{"compound": "triclinic potassium plumbite (K2PbO2)", "space_group": "P-1, #2", "system": "nitrogen-on-oxygen substitution (N_O) (site 1 of 4), site fraction 1/16", "method": "HSE06", "a [Å]": 7.363, "b-axis lattice constant [Å]": 7.643, "c [Å]": 10.03, "average distance from the dopant atom to the nearest neighboring atom [Å]": 2.165, "relative variation of the volume per atom [%]": 0.895}
{"compound": "RuAg2O2F4", "space_group": "C2/m", "method": "LDA", "remark": "doubtful: it includes the strain energy of another functional's geometry", "enthalpy of formation [eV/atom]": -1.23}
{"compound": "LaYAgCu", "space_group": "F-43m", "system": "(110) surface, 7.6 Å film", "method": "HSE06", "work function Φ [eV]": 3.00}
{"compound": "orthorhombic IrTi3", "space_group": "Immm, #71", "system": "(010) surface plane, thickness t = 6.6 Å", "method": "HSE03", "DOS within ~0.2 eV of EF [states/eV per atom]": 1.042}